Calculated properties

Q: What does r2SCAN+rVV10 with HSE06 band edges give for palladium incorporated on the magnesium sublattice (Pd_Mg) in ordered Mg0.75Cd0.25Te (space group No. 215) (ordered alloy)?
A: The zero-phonon energy for hole capture at a centre of charge -1 is 1.44 eV, the Franck-Condon shift dFC for capture of a hole by a center of charge -1 is 0.24 eV, the ⟨ħω⟩ (h⁺ capture, initial q = -1) is 18 meV, the lower bound on the Huang–Rhys factor S for hole capture in charge state -1 is 13.2, the classical barrier height Eb for nonradiative h⁺ capture at q = -1 is 1.47 eV and the emission bandwidth at 300 K for hole capture by a center of charge -1 is 0.27 eV.

Q: What does HSE06 hybrid DFT give for germanium incorporated on the zinc sublattice (Ge_Zn) in ordered Mg0.25Zn0.75Se (space group No. 215) (ordered alloy) (remark: a charge may not be stable)?
A: The zero-phonon energy for hole capture at a centre of charge 0 is 1.39 eV, the Franck-Condon shift dFC for capture of a hole by a center of charge 0 is 0.43 eV, the ⟨ħω⟩ (h⁺ capture, initial q = 0) is 22 meV, the lower bound on the Huang–Rhys factor S for hole capture in charge state 0 is 19.3, the classical barrier height Eb for nonradiative h⁺ capture at q = 0 is 0.54 eV and the emission peak energy for radiative hole capture in charge state 0 is 0.96 eV.

Q: What does HSE06 hybrid DFT give for an interstitial palladium atom (Pd_i) in YAG (Al5Y3O12) (space group No. 230) (remark: a lower state may be missing; this method missed its lab check on levels)?
A: The zero-phonon energy for hole capture at a centre of charge 0 is 3.37 eV, the Franck-Condon shift dFC for capture of a hole by a center of charge 0 is 1.34 eV, the ⟨ħω⟩ (h⁺ capture, initial q = 0) is 61 meV, the classical barrier height Eb for nonradiative h⁺ capture at q = 0 is 0.76 eV, the emission peak energy for radiative hole capture in charge state 0 is 2.02 eV and the emission bandwidth at 300 K for hole capture by a center of charge 0 is 0.74 eV.

Q: What does HSE06 hybrid DFT give for phosphorus incorporated on the zinc sublattice (P_Zn) in ordered Mg0.5Zn0.5Se (space group No. 115) (ordered alloy)?
A: The zero-phonon energy for hole capture at a centre of charge 0 is 1.75 eV, the Franck-Condon shift dFC for capture of a hole by a center of charge 0 is 0.97 eV, the ⟨ħω⟩ (h⁺ capture, initial q = 0) is 15 meV, the lower bound on the Huang–Rhys factor S for hole capture in charge state 0 is 63.0, the classical barrier height Eb for nonradiative h⁺ capture at q = 0 is 0.16 eV and the emission peak energy for radiative hole capture in charge state 0 is 0.79 eV.

Q: What does HSE06 hybrid DFT give for lead incorporated on the aluminum sublattice (Pb_Al) in ordered In0.25Al0.75P (space group No. 215) (ordered alloy) (remark: this method missed its lab check on levels)?
A: The zero-phonon energy for hole capture at a centre of charge 0 is 1.70 eV, the Franck-Condon shift dFC for capture of a hole by a center of charge 0 is 0.26 eV, the ⟨ħω⟩ (h⁺ capture, initial q = 0) is 39 meV, the lower bound on the Huang–Rhys factor S for hole capture in charge state 0 is 6.7, the classical barrier height Eb for nonradiative h⁺ capture at q = 0 is 1.96 eV and the emission peak energy for radiative hole capture in charge state 0 is 1.44 eV.

Task: estimate the HSE06 hybrid DFT result for germanium incorporated on the indium sublattice (Ge_In) in ordered In0.25Al0.75As (space group No. 215) (ordered alloy) (remark: not converged with the cell's size; a lower state may be missing; a charge may not be stable; this method missed its lab check on levels).
Answer: zero-phonon energy for hole capture at a centre of charge 0 1.83 eV, Franck-Condon shift dFC for capture of a hole by a center of charge 0 0.18 eV, ⟨ħω⟩ (h⁺ capture, initial q = 0) 30 meV, lower bound on the Huang–Rhys factor S for hole capture in charge state 0 6.0, classical barrier height Eb for nonradiative h⁺ capture at q = 0 3.73 eV and emission peak energy for radiative hole capture in charge state 0 1.65 eV

Task: estimate the r2SCAN with HSE06 band edges result for an interstitial cobalt atom (Co_i) in ordered Ga0.75Al0.25P (space group No. 215) (ordered alloy) (remark: a lower state may be missing).
Answer: zero-phonon energy for hole capture at a centre of charge 0 1.52 eV, Franck-Condon shift dFC for capture of a hole by a center of charge 0 0.33 eV and emission bandwidth at 300 K for hole capture by a center of charge 0 0.32 eV

Q: What does r2SCAN with HSE06 band edges give for manganese incorporated on the scandium sublattice (Mn_Sc) in ordered Sc0.125Al0.875N (space group No. 8) (ordered alloy) (remark: this method missed its lab check on levels)?
A: The zero-phonon energy for hole capture at a centre of charge -1 is 2.88 eV, the Franck-Condon shift dFC for capture of a hole by a center of charge -1 is 0.70 eV, the ⟨ħω⟩ (h⁺ capture, initial q = -1) is 76 meV, the lower bound on the Huang–Rhys factor S for hole capture in charge state -1 is 9.3, the classical barrier height Eb for nonradiative h⁺ capture at q = -1 is 1.68 eV and the emission bandwidth at 300 K for hole capture by a center of charge -1 is 0.57 eV.